Simulation summary

When Pt on Si's site near the interface of pseudomorphic Si0.75Ge0.25 on Si(001) (distance from interface 1 into Si$_{0.75}$Ge$_{0.25}$ = 2.1 Å, 4 bonds to Si) is calculated with HISS (remark: one site in one model), the energy of the +1/0 transition level relative to the valence-band edge of Si$_{0.75}$Ge$_{0.25}$ is 0.07 eV and the energy of the 0/-1 transition level relative to the valence-band edge of Si$_{0.75}$Ge$_{0.25}$ is 0.79 eV.
When a germanium vacancy (V_Ge) near the interface of SiO$_2$ with (110)-oriented Si$_{0.75}$Ge$_{0.25}$ biaxially strained to match silicon (distance from interface 2 into Si$_{0.75}$Ge$_{0.25}$ = 2.6 Å, 4 bonds to Si) is calculated with HSE06 hybrid DFT (remark: one site in one model; one charge is only metastable; this method missed its lab check), the energy of the -1/-2 transition level relative to the valence-band edge of Si$_{0.75}$Ge$_{0.25}$ is 0.92 eV, the trap depth below the Si$_{0.75}$Ge$_{0.25}$ conduction band edge, -1/-2 transition is -0.02 eV, the ε(-1/-2) − E$_{VBM}$, a-SiO$_2$ is 4.78 eV and the depth of the (-1/-2) defect level below the conduction band edge of amorphous SiO$_2$ is 2.69 eV.
When a near-interface Si vacancy, HfO$_2$/SiO$_2$ on (001) Si$_{0.75}$Ge$_{0.25}$ strained to the Si lattice (3.1 Å beneath interface 1 in Si$_{0.75}$Ge$_{0.25}$, upper (001) Si$_{0.75}$Ge$_{0.25}$–SiO$_2$ interface) is calculated with TASK (remark: one site in one model; one charge is only metastable; the same calculation in HSE06 missed its lab check), the energy of the +1/0 transition level relative to the valence-band edge of Si$_{0.75}$Ge$_{0.25}$ is -0.28 eV.